r2SCAN run on MgAl2Se4 [No. 82], I_{Se} center, 1 in 20 finished: lattice parameter along the a axis = 5.805 angstrom, cell parameter along the c axis = 10.78 angstrom, doped-site bond distance d_avg, averaged over the 3 nearest neighbours = 2.827 angstrom, ΔV_atom/V_atom = 1.452 %
r2SCAN run on w-BN [P63mc] finished: lattice parameter along the a axis = 2.546 angstrom, cell parameter along the c axis = 4.212 angstrom; vs experiment: a = 2.55, c = 4.215 Å (wurtzite (B4), X-ray powder diffraction)
HSE06 run on Sr4Zr4O11 [No. 1] finished: lattice parameter along the a axis = 5.801 angstrom, lattice parameter b = 5.821 angstrom, cell parameter along the c axis = 8.199 angstrom
PBEsol run on CrPt5 [No. 123] finished: lattice parameter along the a axis = 2.708 angstrom, cell parameter along the c axis = 11.78 angstrom, theoretical density = 19.76 g/cm3, average nearest-neighbor distance = 2.655 angstrom, shortest interatomic distance = 2.603 angstrom
r2SCAN run on Zr5Ti2N7 [No. 166], W_{Ti} center, 25% W finished: lattice parameter along the a axis = 3.188 angstrom, cell parameter along the c axis = 54.22 angstrom, doped-site bond distance d_avg, averaged over the 6 nearest neighbours = 2.189 angstrom, ΔV_atom/V_atom = 0.204 %
r²SCAN+rVV10 run on WMo2VTe8 [No. 187] finished: lattice parameter along the a axis = 3.556 angstrom, cell parameter along the c axis = 28.24 angstrom
HSE06 run on HP2-SiS2 [P21/c] finished: lattice parameter along the a axis = 7.441 angstrom, lattice parameter b = 7.550 angstrom, cell parameter along the c axis = 15.24 angstrom, angle between the a and c axes of the conventional cell = 101.3 degrees
r2SCAN run on ScRhGa5 [P4/mmm], Pd substituting for Rh, 1 in 4 finished: lattice parameter along the a axis = 4.218 angstrom, cell parameter along the c axis = 6.633 angstrom, doped-site bond distance d_avg, averaged over the 8 nearest neighbours = 2.538 angstrom, ΔV_atom/V_atom = 0.429 %